Task: estimate the r2SCAN result for ZrAg₅ (space group C2/m, monoclinic).
Answer: average Bader volume of Zr 15.9 Å3 and average Bader volume of Ag 18.5 Å3

Q: What does HSE06 give for K₂Cd₃F₈ (space group C2/m, monoclinic)?
A: The computed VBM–CBM gap is 5.83 eV.

Task: estimate the r2SCAN shifted to the HSE06 gap result for La₂NbO₅ (space group I4/m, tetragonal).
Answer: RI at 589 nm (polarization ⊥ c) 2.26 and refractive index n in the crystallographic c direction at λ = 589 nm 3.47

Q: What does HSE06 give for CsNaPtBi2 (space group Cmcm)?
A: The computed Eg^dir is 0.88 eV, the computed band gap with SOC is 0.65 eV and the computed smallest direct gap including spin–orbit coupling (SOC) is 0.83 eV.

Q: What does r2SCAN+U give for V₅P₆O₂₄Te (space group P1, triclinic)?
A: The net spin magnetic moment including spin–orbit interaction is 3.00 μB per formula unit.

Q: What does r2SCAN+rVV10 give for K8OI3Br3 (space group R-3m)?
A: The electron density-of-states effective mass is 0.47 mₑ, the conduction band effective density of states Nc at room temperature is 8e+18 per cm³, the energy offset of the second conduction band from the first is 1.05 eV, the DOS effective mass m*_DOS (holes) is 23 mₑ, the 300 K effective density of valence-band states NV is 2.9e+21 per cm³ and the energy offset between the first and second valence bands is 0.00 eV.

Task: estimate the r2SCAN result for BaIn4 (space group C2/m).
Answer: intraband plasma frequency 3.60 eV, root mean square (RMS) electron velocity on the Fermi surface 7.34 ×10⁵ m/s, product of electrical resistivity ρ and carrier mean free path λ 29.7 ×10⁻¹⁶ Ω m², lowest free-carrier plasma energy 2.63 eV, maximum plasma frequency 4.12 eV and electrical resistivity times electron mean free path (ρ·λ) for transport along the best axis 23.1 ×10⁻¹⁶ Ω m²

Q: What does r2SCAN+U give for Sc3VO6 (space group R-3)?
A: The Curie temperature (Tc) is 1.3 K, the molecular-field ordering temperature is 2.0 K and the TCW is 1.9 K.

Q: What does r2SCAN give for RbH₂I₃O₉ (space group P1, triclinic)?
A: The hole mass along an axis tilted 23° from [11−1] is 2.5 mₑ, the hole mass along an axis tilted 6° from [111] is 5.7 mₑ and the hole mass along an axis tilted 5° from [1−10] is 7.6 mₑ.

Q: What does r2SCAN+rVV10 give for C18H32N8O2 (space group P-1)?
A: The electron density-of-states effective mass is 16 mₑ, the conduction band effective density of states Nc at room temperature is 1.6e+21 per cm³, the energy offset of the second conduction band from the first is 1.50 eV, the hole effective mass is 38 mₑ, the DOS effective mass m*_DOS (holes) is 16 mₑ and the 300 K effective density of valence-band states NV is 1.5e+21 per cm³.

Task: estimate the r2SCAN+rVV10 result for K2CaCeSe4 (space group P2/m).
Answer: electron density-of-states effective mass 38 mₑ, conduction band effective density of states Nc at room temperature 5.9e+21 per cm³, energy offset of the second conduction band from the first 0.00 eV, hole effective mass 1.6 mₑ, DOS effective mass m*_DOS (holes) 2.1 mₑ and 300 K effective density of valence-band states NV 7.7e+19 per cm³

Task: estimate the r2SCAN+U result for TlUBr₄ (space group C2/c, monoclinic).
Answer: magnetisation μ0M 0.17 T

Task: estimate the r2SCAN result for YPd₆Ga₄ (space group P-6m2, hexagonal).
Answer: mean Bader charge on yttrium atoms 1.81 e, mean Bader charge on palladium atoms -0.57 e and mean Bader charge on gallium atoms 0.40 e

Task: estimate the r2SCAN result for Ti2Nb6Mo (space group P-1).
Answer: ε2^inter(3 eV) 17 and ε2^inter(5 eV) 15

Task: estimate the r2SCAN+rVV10 result for C₁₄H₁₂F₂N₄S₂ (space group P-1, triclinic).
Answer: atomic volume 10.1 A^3/atom

Task: estimate the r2SCAN result for Y₆CO₅ (space group C2/m, monoclinic).
Answer: ε2^inter(0.5 eV) 64, ε2^inter(0.75 eV) 15, ε2^inter(1 eV) 5.9, ε2^inter(1.25 eV) 3.0, ε2^inter(1.5 eV) 1.7 and ε2^inter(2 eV) 0.89

Q: What does r2SCAN+U give for Na₃GaCr₂O₆ (space group C2/m, monoclinic)?
A: The CBM effective mass is 4.80 mₑ.

Task: estimate the r2SCAN result for MnFe₃Ni₆ (space group P2₁/m, monoclinic).
Answer: Mn atomic magnetic moment μ(Mn) 3.54 μB

Q: What does r2SCAN give for strontium chromate (SrCrO₄) (space group I4₁/amd, tetragonal)?
A: The formation energy relative to the convex hull is 9 meV per atom, the atomization energy per atom is 5.32 eV atom⁻¹ and the mass per unit volume is 3.65 g/cc.
In experiments on SrCrO4 (monoclinic, P21/c), the density is 3.895 g/cm³ (288 K).

Task: estimate the r2SCAN result for Sr₂CaZn₃ (space group P4/mmm, tetragonal) (remark: metallic, and in good metals electrons carry most of the heat).
Answer: electronic thermal conductivity LσT at room temperature (Wiedemann–Franz) 28 W/mK, B/G 1.55, speed of sound (longitudinal) 3.70 km s⁻¹, sound velocity vT (shear mode) 2.18 km s⁻¹, average sound velocity 2.41 km s⁻¹, Debye temperature (ΘD) 237 K and minimal lattice thermal conductivity (k_min) 0.49 W/mK

Task: estimate the r2SCAN+U result for K₂CoCr₄O₁₄·2H₂O (space group P-1, triclinic).
Answer: formation energy relative to the convex hull 2 meV per atom and mass per unit volume 2.78 g/cc

Task: estimate the r2SCAN result for Ra₂PbO₄ (space group I4/mmm, tetragonal).
Answer: atomic volume 18.7 A^3/atom

Task: estimate the r2SCAN result for YIrGaAl₄ (space group P4/mmm, tetragonal).
Answer: CIELAB lightness L* 76, color coordinate a* -1, yellowness (b*) -2 and colour coordinate C* (CIELAB) 2

Q: What does r2SCAN give for AcOBr (space group P4/nmm)?
A: The ∂Eg/∂p is -80.3 meV/GPa, the computed volumetric deformation potential of the energy gap is 3.95 eV, the computed direct band gap deformation potential ∂Eg,dir/∂ln V is 3.95 eV and the modulus of hydrostatic compression is 49.3 GPa.